First-principles data

| Formula | Space group | System | Theory | Remark | Result |
|---|---|---|---|---|---|
| triclinic Re2O4Cl5 | P1 | - | DFT (PBEsol) | doubtful | harmonic mean of the directional hole effective masses 5.482 m0 |
| MgZnGe2O6 | R3 | - | DFT (PBE) | doubtful | harmonic mean of the directional hole effective masses 2.253 m0 |
| orthorhombic perovskite strontium zirconium trioxide | Pnma | uniaxial [010] strain of +1.5%, laterally clamped | DFT (PBEsol) | doubtful | harmonic mean of the directional hole effective masses 4.920 m0 |
| tetragonal Pb2ZrSnO6 | P4mm | -1.5% equibiaxial strain in (100) | DFT (PBEsol) | - | harmonic mean of the directional hole effective masses 0.900 m0; strain-induced change in total energy 6.280 meV/atom; half-trace of the in-plane stress tensor (compression negative) -4.641 GPa |